First-principles data

Task: estimate the rigid-ion Morse (force field) result for Ca3Sc2O6 in I4/mmm.
Answer: lowest optical phonon at the zone centre (negative if imaginary) -126.6 cm⁻¹